Calculated properties

Crystal; Space group; Theory; Shear modulus G [GPa]; Modulus of elasticity in tension [GPa]
RhTi3V4S14; P1; r2SCAN; 35; 86
K3MoO5 (potassium molybdenum oxide); P-3m1, no. 164; r2SCAN+U; 14; 35